Within DFT-LDA, TaP in P-6m2 (+2.4% biaxial strain in the (0001) plane, other dimensions held) is found to have a lowest optical phonon at the zone centre (negative if imaginary) of 320.0 cm⁻¹.